compound	symmetry	case	functional	remark	result
Si(SiH3)3-SiH3 silicon model cluster with its Si-Si bond oxidized by H2O2 + F⁻ in aqueous solution	-	3 more H2O in the explicit shell, preassociated etchant at 1 mol/L, alternative to the lowest route, oxidation via several elementary steps	ωB97M-V/SMD//B3LYP-D4	this method missed its lab check	Gibbs energy barrier at 25 °C (largest rise from the reactants or any minimum reached first) 97.8 kJ/mol
interstitial H near the interface of Si3N4 on the polar faces of Al0.25Ga0.75N	-	in amorphous Si3N4, 0.1 Å from interface 2 with N-face Al0.25Ga0.75N(000-1), bonded to 1 N in charge state +1 and to 1 Si in charge state -1	HSE06	one site in one model; the H stays a proton, with its electrons on the stack's own atoms	net spin moment (charge state 0) 1 μB; length of the H atom's shortest bond, to N (charge state 0) 1.023 Å; intrinsic atomic orbital (IAO) charge of the H atom (charge state 0) 0.31 e; largest Hirshfeld spin of one atom, on Si (charge state 0) 0.53 μB
elemental silicon	-	Si-Bi pair (Si_i–Bi_Si), net spin moment: 1 μB for charge +2, 0 μB for charge +1, metastable defect configuration for charge +1	HSE06	one charge is never the lowest (negative U); it has rearranged away from the named sites; the pair isn't bound at some charges; such energies were too low in their lab check	vertical emission energy if radiative (electron capture at charge +2) 0.50 eV; vertical photoionization energy (electron release from charge +1) 0.96 eV; vertical emission energy if radiative (hole capture at charge +1) 0.18 eV; vertical photoionization energy (hole release from charge +2) 0.64 eV
bare Pd(111)	-	reaction NH3 → NH2* + H* (dissociative adsorption), 1.05 nm² cell	r2SCAN+rVV10	r2SCAN+rVV10's magnetism here may be an artefact	zero-point correction to the activation barrier (from the adsorbed state) -0.27 eV; zero-point correction to the transition-state energy (relative to the separated reactants) -0.16 eV; zero-point correction to the adsorption energy before reaction 0.10 eV; zero-point correction to the reaction energy (from the separated reactants to the product) -0.06 eV
adsorbate-free Co(0001)	-	C atom (bonded to H and 2 N; C-N 1.33 to 1.35 Å) of intact adsorbed 1,2,4-triazole, adsorbed at a surface density of 1.19 × 10¹⁴ per cm²	PBEsol ΔSCF on r2SCAN+rVV10 geometries	not checked against measurements	core-level C 1s binding-energy shift (relative to C bonded to H and 2 N in gaseous triazole, 1.32 and 1.36 Å from its heavy neighbours, after adding the adsorbate-free surface's work function) -1.28 eV
gallium monoarsenide	-	substitutional Ta on the Ga site, charge 0, spin 1, about Td symmetry, nucleus: As with 4 Ga at 2.45 to 2.46 Å, 6.2 Å from the atom with the most spin, mean of 12 alike	HSE06	the isotropic part lacks core polarization; in a test radical the isotropic part was over 25% off the all-electron value	principal ⁷⁵As hyperfine value (smallest in size) 3.68 MHz; principal ⁷⁵As hyperfine value (middle in size) 3.80 MHz; principal ⁷⁵As hyperfine value (largest in size) 4.91 MHz
zinc monoxide	P6_3mc	aluminum on the zinc sublattice at a threading mixed dislocation with b = 1/3⟨11-23⟩, Burgers vector b = 1/3⟨11-23⟩, ξ ∥ [0001], glide plane (1-100), most stable core structure found, defect spacing of 10.4 Å along the dislocation line	dielectric-dependent r2SCAN hybrid on r2SCAN geometries	the same calculation in r2SCAN missed its lab check in Si; the core shifts or is rebuilt, so it depends on the defects' spacing; may not be converged with the cell's size	binding energy to the dislocation (positive if they attract, charge +1) 0.51 eV
amorphous oxide of In and Ga in the atomic ratio 1:5	-	Ga atom (bonded to 4 O; 3.80 Å from the defect) at an O vacancy (charge 0; the missing O was bonded to 3 Ga; nearest metals Ga at 1.5 Å, Ga at 1.6 Å, Ga at 2.3 Å, In at 3.5 Å and Ga at 3.7 Å)	LAK on r2SCAN geometries	such values missed their lab check; a learned potential made the glass	quadrupole coupling C_Q of ⁷¹Ga -26.6 MHz
gaseous TaCl4(Me-amd)⁺	-	doublet, cation of: tetrachloro(N,N'-dimethylacetamidinato)tantalum	ωB97X-D3(BJ)	-	Hirshfeld charge on the Ta atom 0.62 e; least positive Hirshfeld charge on one Cl atom -0.12 e; most positive Hirshfeld charge on one Cl atom -0.04 e; Hirshfeld charge on the N,N'-dimethylacetamidinato ligand 0.70 e; Hirshfeld spin population on the Ta atom 0.00; lowest Hirshfeld spin population on one Cl atom 0.00
diplatinum silicide	I4/mmm	suspended 0.63 nm diameter [100]-oriented nanowire, 8 atoms per unit cell, composition Pt5Si3	PBEsol + non-self-consistent spin-orbit coupling on rescaled r2SCAN geometries	partly reconstructed from the ideal cut	density of states at the Fermi level 0.275 states/(eV atom)
adsorbate-free Rh(111)	-	band of the Hf-Cl stretch of Cl bonded to Hf (one mode per cell) at the reacting site after the step HfCl4 → HfCl3* + Cl*, simulation cell of 1.0 nm²	r2SCAN+rVV10	the product may have lower forms	mean length of the stretching bonds 2.332 Å
aluminium nitride	-	H-Be pair (H_i–Be_Al), charge -1, spin 1/2, about Cs symmetry, nucleus: Be with 4 N at 1.81 to 1.86 Å, part of the defect, 2.37 Å from the atom with the most spin	r2SCAN on HSE06 geometries	this charge is never the stable one	isotropic ⁹Be hyperfine coupling a -0.96 MHz; axial ⁹Be hyperfine coupling b (A∥ = a + 2b) -0.45 MHz; quadrupole coupling eQVzz/h of ⁹Be -0.12 MHz; net spin on the atom (in its Voronoi cell) 0.001 electrons
ordered Ga0.25Al0.75P	P-43m	substitutional K on the Al site, chemically ordered alloy, growth conditions giving the lowest formation energy, Δμ(K) = -0.84 eV, Δμ(Al) = -1.11 eV with respect to elemental K and Al	r2SCAN with HSE06 band edges + a polaron self-interaction correction	not converged with the cell's size; not checked against measurements	formation energy with Fermi level at valence band top (charge -1) 5.58 eV; formation energy with Fermi level in mid gap 4.43 eV
α-quartz silicon(IV) oxide	-	O-Ge pair (O_i–Ge_Si), ground-state structure at each charge state q	DD-r2SCAN	not checked against measurements	relaxation volume (charge -1, Fermi level at the valence band top) 15.0 Å³; relaxation volume (charge -1, Fermi level at the conduction band bottom) -5.7 Å³
adsorbate-free Mo(110)	-	band of the in-plane vibration of H bonded to three Mo (mixed with the up-and-down vibration of H bonded to three Mo; the 2nd highest in wavenumber of 3 such; one mode per cell) at the reacting site before the step SiH2* → SiH* + H* (earlier: SiH4 dissociates at its bond to H, then the fragment gives H to the face), simulation cell of 1.1 nm²	PBEsol	not checked against measurements	infrared intensity (per cell, field normal to the surface) 0.0 km/mol
Cl occupying the oxygen site in amorphous 1:2:1 In-Ga-Zn oxide	-	O site originally coordinated by Zn (1.99 Å), two In (2.16 and 2.23 Å) and Ga (2.18 Å)	r²SCAN	a learned potential made the glass; not checked against measurements; one site in one model; may include the glass's own relaxation	Fermi level, counted upwards from the conduction band minimum, at which the ion takes two electrons and parts into a neutral O vacancy and a distant ion (charge +1) 0.11 eV